Computed values

Within RPBE//rev-vdW-DF2, the elementary step Mo(NH)Cl* → Mo(NH)* + Cl* on β-Mo₂N(001) (Mo/N termination) (remark: this method puts whole depositions too far uphill; the program warned about an electronic state) is found to have a ΔE of reaction with adsorbates at infinite separation of 0.96 eV.

Within optB88-vdW//rev-vdW-DF2, the reaction Al(Me-amd)(CH3)* → Al(CH3)* + Me-amd* on Al/Sc-terminated Al3Sc(111) (Me-amd: N,N'-dimethylacetamidinate) (remark: this method puts whole depositions too far uphill) is found to have a ΔE of reaction with adsorbates at infinite separation of 0.00 eV.

the reaction Mo(CH2CHCHCH2)* → Mo(CH2CHCCH2)* + H* on Mo(110) was studied in rev-vdW-DF2 (remark: this method puts whole depositions too far uphill; a bond is so stretched that an adsorbate may be little more than its pieces), where its ΔE of reaction with adsorbates at infinite separation equals -0.16 eV.

Within rev-vdW-DF2, CH₂* dissociation to CH* + H* at the (101̄5) surface of ruthenium (remark: not checked against measurements) is found to have a ΔE of reaction with adsorbates at infinite separation of -0.59 eV.

The reaction Ru(tmm)(CO)3 → Ru(tmm)(CO)2* + CO (Ru(tmm)(CO)3 = tricarbonyl(trimethylenemethane)ruthenium) on methylated a-SiO₂ representing SiOCH, with surface densities of 2.8 nm⁻² for Si-CH₃ and 1.4 nm⁻² for OH (1.45 nm² supercell) was studied in r2SCAN+rVV10 (remark: not checked against measurements; one patch of a glass that a learned potential made; the slab may have a lower form), where its energy change of reaction from isolated reactants to adsorbed products equals 0.80 eV, its overall energy change of reaction from isolated reactants to isolated products equals 1.17 eV and its byproduct desorption energy, E_des equals 0.38 eV.

the reaction Ti(CH3CH(CH3)O)(NH3)* → Ti(CH3CH(CH3)O)(NH2)* + H* on N/Ti-terminated TiN(100) was studied in rev-vdW-DF2 (remark: this method puts whole depositions too far uphill), where its ΔE of reaction with adsorbates at infinite separation equals -0.84 eV.

Within HSE06-D3(BJ)//r2SCAN+rVV10, the reaction Pb (adatom) + Si (top layer) → Pb (top layer) + Si (adatom) (an adatom's exchange into the top layer) on clean Si(001)-(2×1) under +3.0% biaxial strain (2.51 nm² surface cell) (remark: not checked against measurements) is found to have a net energy change on reaction, ΔE of 0.32 eV.

loss of one H atom from adsorbed SiH₂I₂ to the surface, forming SiHI₂* and H*, on Si-terminated Mo₃Si(110) was studied in optB88-vdW//rev-vdW-DF2 (remark: not checked against measurements), where its ΔE of reaction with adsorbates at infinite separation equals -0.24 eV.

Within RPBE//rev-vdW-DF2, the dissociation of adsorbed AlH₃(N(CH₃)₃) into adsorbed AlH₃ and adsorbed N(CH₃)₃ on Cu(111) (remark: this method puts whole depositions too far uphill) is found to have a ΔE of reaction with adsorbates at infinite separation of 0.61 eV.

Within r2SCAN+rVV10, the reaction [C6H6N]* + MoCl5 → Cl* + [C6H6N]MoCl4 at a full inhibitor layer of aniline (bound by aniline + OH* → C6H6N* + H2O; 4.2 per nm²) on Cu native-oxide surrogate, Cu₂O(100) with 5.6 bridging OH per square nanometer (1.43 nm² supercell) (remark: not checked against measurements; a surface atom is drawn up, over an unknown barrier; other bonds change too) is found to have an overall energy change of reaction from isolated reactants to isolated products of 0.38 eV.

Within r2SCAN+rVV10//rev-vdW-DF2, the reaction cyclo[CCHCHCHCH]* → CHCHCHCHC* on Ru/Si-terminated CsCl-type RuSi(110) (remark: not checked against measurements; the surface itself rearranges) is found to have a ΔE of reaction with adsorbates at infinite separation of 0.17 eV.

The reaction [C6H13S]* + MoCl5 → Cl* + [C6H13S]MoCl4 at a full inhibitor layer of hexanethiol (bound by HexSH → C6H13S* + ½ H2; 6.1 per nm²), less one molecule per cell, on clean W(110) (1.48 nm² supercell) was studied in r2SCAN+rVV10 (remark: not checked against measurements; the reference layer relaxed to a lower form), where its overall energy change of reaction from isolated reactants to isolated products equals 1.17 eV.

The reaction N-H* + HfCpCl3 → N-Hf(C5H5)Cl2* + HCl (HfCpCl3 = trichloro(cyclopentadienyl)hafnium) on amorphous Si₃N₄, surface groups: 4.3 NH₂/nm² + 4.3 NH/nm² (1.16 nm² supercell) was studied in r2SCAN+rVV10 (remark: not checked against measurements; its edge-sharing tetrahedra may be unusually reactive; one patch of a glass that a learned potential made; the adsorbed by-product has given its proton to another atom; the slab has a lower form), where its energy change of reaction from isolated reactants to adsorbed products equals -0.91 eV and its byproduct desorption energy, E_des equals 0.69 eV.

the reaction Si2* → 2 Si* on Ni-terminated δ-Ni2Si(100) (axes b < a < c) was studied in r2SCAN+rVV10//rev-vdW-DF2 (remark: not checked against measurements; the surface itself rearranges), where its ΔE of reaction with adsorbates at infinite separation equals 0.41 eV.

Ti(CH₃)Cl₃* + H* → TiCl₃* + CH₄* on the Si-terminated C49-TiSi₂(021) surface (lattice parameters a < c < b) was studied in rev-vdW-DF2 (remark: this method puts whole depositions too far uphill; the surface itself rearranges), where its ΔE of reaction with adsorbates at infinite separation equals -1.47 eV.

Within RPBE//rev-vdW-DF2, the MoSi₂(101̄1) surface reaction SiBr₂* → SiBr* + Br* (hexagonal crystal structure, Si-terminated slab) (remark: not checked against measurements; the surface itself rearranges) is found to have a ΔE of reaction with adsorbates at infinite separation of -0.50 eV.

Within optB88-vdW//rev-vdW-DF2, loss of one I atom from adsorbed SiClI to the surface, forming SiCl* and I*, on Si-terminated NbSi₂(101̄2) (remark: not checked against measurements) is found to have a ΔE of reaction with adsorbates at infinite separation of -0.93 eV.

Within HSE06-D3(BJ)//r2SCAN+rVV10, the reaction [C5H7O2]* + Mo(cht)(CO)3 → [C5H7O2]Mo(cht)(CO)2* + CO (Mo(cht)(CO)3 = tricarbonyl(cycloheptatriene)molybdenum) at a full inhibitor layer of acetylacetone (enol) (bound by Hacac + OH* → C5H7O2* + H2O; 3.6 per nm²) on amorphous Al₂O₃ film surface with an areal OH density of 7.2/nm² (1.11 nm² supercell) (remark: not checked against measurements; one patch of a glass that a learned potential made; the slab has a lower form) is found to have an energy change of reaction from isolated reactants to adsorbed products of 0.88 eV.

Within RPBE//r2SCAN+rVV10, the etch step *NbOF2 + *F → NbOF3(g) (the Nb is an adatom, and takes F from the terrace) on Nb(110) with its terrace covered by 0.8 F per nm² (1.23 nm² surface cell) (remark: not checked against measurements; its electronic state is in doubt) is found to have an energy change of reaction through to fully separated products of 1.82 eV, a surface reaction energy before product desorption of 0.59 eV and a reaction energy to the adsorbed product in its lowest form found of 0.17 eV.

the reaction N2H4* → 2 NH2* on Ir(111) precovered with 13.6 F per nm² (1.03 nm² cell) was studied in optB88-vdW//rev-vdW-DF2 (remark: not checked against measurements), where its ΔE of reaction with adsorbates at infinite separation equals 0.21 eV.

Within r2SCAN+rVV10//rev-vdW-DF2, loss of one I atom from adsorbed SiBrI₃ to the surface, forming SiBrI₂* and I*, on Si-terminated TaSi₂(101̄2) (remark: not checked against measurements; the surface itself rearranges) is found to have a ΔE of reaction with adsorbates at infinite separation of -1.71 eV.

Within rev-vdW-DF2, the surface reaction Al(CH₃CH(CH₂)CH₃)2(ads) + NiCl₂(ads) → Al(CH₃CH(CH₂)CH₃)2Cl(ads) + NiCl(ads) on Al/Ni-terminated NiAl(110) (remark: this method puts whole depositions too far uphill) is found to have a ΔE of reaction with adsorbates at infinite separation of -0.04 eV.

Within optB88-vdW//r2SCAN+rVV10, the reaction O-H* + Hf(NEtMe)4 → O-Hf(NEtMe)3* + HNEtMe (Hf(NEtMe)4 = tetrakis(ethylmethylamido)hafnium) at a full inhibitor layer of butanethiol (bound by BuSH + OH* → C4H9S* + H2O; 3.3 per nm²) on amorphous HfO₂ film surface with an areal OH density of 6.7/nm² (1.19 nm² supercell) (remark: not checked against measurements; a surface atom is drawn up, over an unknown barrier; one patch of a glass that a learned potential made) is found to have an energy change of reaction from isolated reactants to adsorbed products of -0.87 eV.

The reaction Sn (second layer) + Si (top layer) → Sn (top layer) + Si (second layer) (direct exchange between the top two layers; the two bonded atoms swap places directly, with no adatom or vacancy to help) on Cl-terminated Si(001)-(2×1) under −3.0% in-plane strain (2.22 nm² surface cell) was studied in rev-vdW-DF2//r2SCAN+rVV10 (remark: not checked against measurements), where its net energy change on reaction, ΔE equals -0.11 eV.